First-principles data

## antipolar orthorhombic (Pbca) HfO2 with Lu on 6.25% of the cation sites and compensating vacancies on 1.56% of the O sites, clamped to the polar phase's (111) plane at -2% biaxial strain, in its own lowest orientation, one quasi-random Hf30Lu2O63 cell
r2SCAN results
remark: not checked against measurements
shortest edge of the pseudocubic cell: 4.981 Å
middle edge of the pseudocubic cell: 5.055 Å
longest edge of the pseudocubic cell: 5.201 Å

## hydrogen diffusion from below toward the Mo(100) surface, least strongly bound atom of the H adlayer (10.1 nm⁻², 8 per cell), from its lowest-energy site within 2.15 Å below the surface to its lowest-energy adsorption site, other adatoms remaining on the surface
RPBE on rescaled rev-vdW-DF2 geometries results
remark: not checked against measurements; the saddle leads to a state with another adatom moved
overall barrier (without zero-point energy): 0.01 eV

## single Pt adatom on monolayer h-BN under 3% of biaxial tension
HSE06//r2SCAN+rVV10 results
remark: the same calculation in r2SCAN+rVV10 missed its lab check on barriers
hopping diffusion barrier in the easiest direction: 0.727 eV

## Pt(111)/w-AlN(0001)/Pt(111) capacitor in short circuit, 8 cation planes thick, fcc Pt strained to fit the film, abrupt single-domain model, with 2/3 N added for each outermost cation at its top interface
r2SCAN+rVV10 results
remark: not checked against measurements; an electrode reconstructed; such voltages were far off in lab checks, mostly with the wrong sign
built-in voltage (top electron barrier minus bottom, at zero displacement field): 0.01 V

## zircon-type HfSiO<sub>4</sub>, Al–Ti complex (Al<sub>Si</sub>–Ti<sub>Hf</sub>), most favourable atomic arrangement for each defect charge
HSEsol results
remark: not checked against measurements
relaxation volume (charge -1, Fermi level at the valence band top): -1.9 Å³
relaxation volume (charge -1, Fermi level at the conduction band bottom): -5.5 Å³
slope of the formation energy with tensile biaxial strain in the (001) plane (charge -1, Fermi level at the valence band top): 132 meV/%
slope of the formation energy with tensile strain under uniaxial stress along [100] (charge -1, Fermi level at the valence band top, minimum over orientations): 59 meV/%
slope of the formation energy with tensile strain under uniaxial stress along [100] (charge -1, Fermi level at the valence band top, maximum over orientations): 65 meV/%

## substitution of Si by Sb at the coincidence interface formed by the Si-terminated (111) surface of NiSi<sub>2</sub> and the Ta-terminated (0001) surface of WC-type TaN, interfacial solute density of one atom per 0.88 nm², 7:12 surface cells in coincidence at 10.9°, TaN side strained by -1% and -1%
r2SCAN results
remark: not checked against measurements; an idealized interface, with no sites tried inside the TaN
segregation energy from a substitutional site in bulk NiSi2 (negative if bound) (most stable site): -0.85 eV

## bare tetragonal SrTiO3(001), TiO2-ended, ordered monolayer of the thiol C8H18S (R-SH → RS* + H*, R = octyl, H* on a surface anion), 3.3 molecules per nm², 1 per cell
optB88-vdW on rev-vdW-DF2 geometries results
remark: this kind of calculation missed its lab check; such changes were mostly too negative
change in work function on coating (the step in the vacuum level, with no band bending): 0.30 eV

## Ga-Zn-O in the amorphous phase (Ga:Zn at. ratio 2:1), O vacancy (charge +1; the missing O was bonded to 2 Ga and 1 Zn; nearest metals Ga at 1.7 Å, Ga at 1.7 Å, Zn at 2.1 Å, Zn at 3.6 Å and Zn at 3.8 Å)
HSE06 on r2SCAN geometries results
remark: not checked against measurements; a learned potential made the glass; this form is never the stable one in HSE06
standard deviation of the whole ESR pattern from In, Ga and H hyperfine splittings: 50.8 mT
standard deviation of the whole ESR pattern from In, Ga and H hyperfine splittings (without the nucleus that adds most): 13.6 mT
participation ratio of the spin (as a share of a cell of about 170 atoms): 0.048

## initially bare Nb(110), after adsorbing 6.5 S per nm², reaction S(g) → S(surface), 0.92 nm² cell
RPBE//r2SCAN+rVV10 results
remark: r2SCAN+rVV10 missed its lab check
mean reaction energy (from zero up to this coverage): -5.71 eV

## missing O atom near the interface of amorphous La<sub>2</sub>O<sub>3</sub> with amorphous HfO<sub>2</sub>, 2.3 Å from interface 1 in a-La<sub>2</sub>O<sub>3</sub>, coordinated by 4 La
TASK results
remark: one site in one model; a metastable level in HSE06; includes a wider rearrangement of the stack; the same calculation in HSE06 missed its lab check
transition level above valence band of amorphous La2O3 (+1/0): 3.36 eV

## hydroxylated α-Al<sub>2</sub>O<sub>3</sub>(0001) surface (15.3 bridging OH nm⁻²), reaction O-H* + CoCp(CO)2 → O-Co(CO)2* + CpH (first ligand exchange), 1.37 nm² surface cell
HSE06-D3(BJ)//r2SCAN+rVV10 results
remark: not checked against measurements; other bonds change too
reaction energy (from the separated reactants to the separated products): 0.59 eV

## zinc-blende ZnS, Ag–vacancy complex (Ag<sub>Zn</sub>–V<sub>Zn</sub>), most favourable atomic arrangement for each defect charge
HSEsol results
remark: the pair may not be bound; not checked against measurements
transition level above valence band (-2/-3): 1.85 eV
pressure coefficient of the transition level's height above the valence band (-2/-3): 8 meV/GPa
pressure coefficient of the transition level's depth below the conduction band (-2/-3): 50 meV/GPa

## short-circuited W(110)/Pca2_1-HfO<sub>2</sub>(001)/W(110) heterostructure, 8 cation planes thick, bcc W strained to fit the film, abrupt single-domain model, polarization counted from cubic fluorite, with 1/2 O added and 1/2 H added for each outermost cation at its top interface
LDA on r2SCAN+rVV10 geometries results
remark: not checked against measurements
difference between the polarities in the two interfaces' mean electron barrier (polarized up minus down): -0.22 eV
energy difference between the polarities (polarized up minus down): 0.03 J/m²

## gas-phase ligand exchange Sn(N(CH<sub>3</sub>)<sub>2</sub>)4 + Si<sub>2</sub>H<sub>6</sub> → SnH(N(CH<sub>3</sub>)<sub>2</sub>)3 + CH<sub>3</sub>N(CH<sub>3</sub>)SiH<sub>2</sub>SiH<sub>3</sub>
PBE0-D3(BJ)//ωB97X-D3(BJ) results
remark: not checked against measurements
activation enthalpy at 298 K (from separated reactants, singlet path): 19.2 kJ/mol

## layered hexagonal (held flat) AlN with Li on 4.17% of the cation sites and Hf on 8.33% of the cation sites, stress-free, one quasi-random Al42Hf4Li2N48 cell
r2SCAN results
remark: not checked against measurements
energy relative to the wurtzite phase: 165.3 meV per formula unit

## α-quartz SiO<sub>2</sub> (#154), Hf–Na complex (Hf<sub>Si</sub>–Na<sub>i</sub>), charge 0, spin 1/2, about C1 symmetry, nucleus: O with 1 Si at 1.58 Å, 1 Hf at 2.01 Å and 1 Na at 2.12 Å, 2.01 Å from the atom with the most spin
HSE06 results
remark: this charge is never the stable one
isotropic ¹⁷O hyperfine coupling a: -37.5 MHz
axial ¹⁷O hyperfine coupling b (A∥ = a + 2b): -2.45 MHz
quadrupole coupling eQVzz/h of ¹⁷O: -3.48 MHz
field-gradient asymmetry η: 0.12
net spin on the atom (in its Voronoi cell): 0.047 electrons
net s spin on the atom (in its PAW sphere): 0.004 electrons

## CH<sub>3</sub>C(CH<sub>2</sub>)NCCH<sub>3</sub> on Co/Si-terminated CoSi<sub>2</sub>(110)
rev-vdW-DF2 results
remark: this method missed its lab check; the surface itself rearranges
formation energy (against CH4(g), NH3(g) and H2(g)): 4.11 eV

## amorphous In-Ga oxide (In:Ga = 2:1), O atom (bonded to 2 In and 2 Ga; 3.63 Å from the defect) at an O vacancy (charge +2; the missing O was bonded to 3 In; nearest metals In at 1.8 Å, In at 2.1 Å, In at 2.5 Å, In at 3.3 Å and Ga at 3.3 Å)
r2SCAN results
remark: not checked against measurements; a learned potential made the glass; includes a lasting rearrangement of the glass; without the cell's charged background, about 0.2 eV higher per unit of positive charge; with the core hole its sign may differ
initial-state O 1s binding-energy shift (relative to its element's mean in the defect-free film): 0.34 eV
initial-state O 1s binding-energy shift (relative to the same atom without the defect): -0.04 eV

## beta-Si<sub>3</sub>N<sub>4</sub> (#176), Hf–vacancy complex (Hf<sub>Si</sub>–V<sub>N</sub>), charge 0, spin 1/2, on the N site with 3 Si at a mean 1.73 Å, about Cs symmetry, nucleus: N with 3 Si at 1.75 to 1.79 Å and 1 Hf at 2.74 Å, 2.74 Å from the atom with the most spin
HSE06 results
principal ¹⁴N hyperfine value (smallest in size): 30.4 MHz
principal ¹⁴N hyperfine value (middle in size): 30.7 MHz
principal ¹⁴N hyperfine value (largest in size): 39.7 MHz
core-polarization part of the isotropic ¹⁴N hyperfine coupling: -2.35 MHz

## 2H-AlN, Ge–vacancy complex (Ge<sub>Al</sub>–V<sub>N</sub>), total spin moment of 1 μB in the -1 charge state and 0 μB in the -2 charge state, with a metastable structure in the -2 charge state
r2SCAN results
remark: one charge is never the lowest (negative U); a lower electronic state was found; such energies were too low in their lab check
vertical photoionization energy (electron release from charge -2): 1.21 eV
vertical emission energy if radiative (hole capture at charge -2): 3.69 eV

## reaction 2 NiCp2(g) + 3/2 [AlCl3]2(g) + 13/2 H2(g) → Ni2Al3(s) + 4 CpH(g) + 9 HCl(g)
ωB97M(2) with measured sublimation enthalpies and rev-vdW-DF2's formation energy of the solid results
remark: the same calculation in ωB97M-V missed its lab check
reaction enthalpy at 298 K: 8.56 eV

## rhombohedral AlLaO<sub>3</sub>, substitutional Zn impurity at the Al site, most favourable atomic arrangement for each defect charge
r2SCAN results
remark: rough, as the host's stress is far from linear; the supercell may bias an open shell's anisotropy; not checked against measurements
lowest principal value of the elastic dipole (positive if it expands the crystal) (charge +1, Fermi level at the valence band top): 4.7 eV
middle principal value of the elastic dipole (positive if it expands the crystal) (charge +1, Fermi level at the valence band top): 7.9 eV
highest principal value of the elastic dipole (positive if it expands the crystal) (charge +1, Fermi level at the valence band top): 9.9 eV

## reaction Pt(CH3)3(Cp)* → Pt(CH3)2(Cp)* + CH3* on Si-terminated PtSi(011) (axes b < a < c) precovered with 3.8 N(CH3)2 per nm², surface cell area 1.58 nm²
optB88-vdW//rev-vdW-DF2 results
remark: the same calculation in rev-vdW-DF2 missed its lab check on clean surfaces' barriers; it binds differently on the clean surface
energy of the transition state less that on the clean surface, both relative to the gas: 0.77 eV

## reaction Ni(CH3N(CH3)CH2CHN(CH3)CH3)Cl2* → NiCl2* + CH3N(CH3)CH2CHN(CH3)CH3* on Ni/Si-terminated NiSi(010) (axes b < a < c)
harmonic transition-state theory on r2SCAN+rVV10//rev-vdW-DF2 results
remark: the same calculation in rev-vdW-DF2 missed its lab check on barriers; further bonds break past the saddle
log10 of the forward rate constant in s⁻¹ (200 °C): 11.5
log10 of the forward rate constant in s⁻¹ (300 °C): 11.8
log10 of the forward rate constant in s⁻¹ (400 °C): 12.0
log10 of the backward rate constant in s⁻¹ (300 °C, per site at unit coverages): 2.5

## Ge–Si bond cleavage in Ge(SiH<sub>3</sub>)(OH)F-SiH<sub>3</sub> (a cluster model of SiGe) by HF<sub>2</sub>⁻ in aqueous solution, 3 extra explicit H2O, [etchant] = 1 M, associative pathway
r2SCAN-D4/SMD//B3LYP-D4 results
remark: this method missed its lab check; the change with temperature is unreliable; ωB97M-V's barriers for Ge and SiGe are far above those from measured etch rates
log10 of the Eyring rate per bond in s⁻¹ (80 °C, 1 mol/L of etchant): -7.8

## clean (-111)-oriented monoclinic HfO<sub>2</sub> surface, N atom (bonded to 2 C and Si, and to Hf of the surface) of intact adsorbed SiH3(NiPr2), surface concentration Γ = 0.76 nm⁻²
r2SCAN+rVV10 results
remark: at best metastable, as a reacted form is lower
shortest bond length N-C: 1.50 Å
longest bond length N-C: 1.51 Å
bond length N-Si: 1.86 Å
bond length N-Hf (to the surface): 2.49 Å
height above the adsorbate-free surface's top heavy atom: 1.6 Å

## non-crystalline In–Ga–Zn oxide with [In]:[Ga]:[Zn] = 1:2:1, O atom (bonded to 1 In, 2 Ga and 1 Zn at 1.90 to 2.19 Å), pristine structure from quench run 8
r2SCAN results
remark: such values missed their lab check; a learned potential made the glass
quadrupole coupling C_Q of ¹⁷O: -1.18 MHz
field-gradient asymmetry η: 0.33

## polar orthorhombic (Pca21) Hf0.25Zr0.75O2 with Al on 6.25% of the cation sites and compensating vacancies on 1.56% of the O sites, stress-free, one quasi-random Zr23Hf7Al2O63 cell, single domain, axis 1 the long one and 3 along the polarization as counted from fluorite
LDA results
remark: not checked against measurements; functionals disagree widely
piezoelectric constant e33: -1.69 C/m²

## Cl–Ge(111) (one Ge–Cl bond per surface Ge), band of the Ge-Cl stretch of Cl bonded to Ge (9 modes per cell), cell area 1.2 nm²
r2SCAN+rVV10 results
harmonic wavenumber (intensity-weighted mean): 434 cm-1

## a free-standing (110) film of 6 cation layers cut from rutile (P42/mnm) GeO2, 2×1 cell, bare, doped with 2 La for Ge and 1 O vacancy per 36 Å² cell, dopants in the outermost cation layer
PBEsol on r2SCAN+rVV10 geometries results
remark: not checked against measurements
solution energy (taking up hexagonal La2O3 and giving off rutile GeO2): -0.223 eV per La
change on doping in the vacuum-level step (face near the dopants minus far face): -3.34 eV

## W at the coincidence interface of Mo(110) with β-Si3N4(0001), one solute atom per 1.05 nm², matched at 15:2 surface cells, rotated by 19.5°, Si3N4 strained by 3.6% and 1.5%
PBEsol results
remark: the same calculation in r2SCAN missed its lab check; an idealized interface, with no sites tried inside the Si3N4; the fracture surfaces are metastable; the parted face has a broken bond, near which the guest sits; includes a transfer of charge that parted faces wouldn't have
Rice-Wang change in the work of separation per solute atom (negative if embrittling) (solute on the Si3N4 fracture surface): 0.47 eV

## TiSi<sub>2</sub> (#63), Pd diffusion via vacancies, on the Si site, paired with a V_Si, axes a < c < b
optB86b-vdW on r2SCAN geometries results
remark: not checked against measurements
solute-vacancy binding energy (positive if they attract): -0.20 eV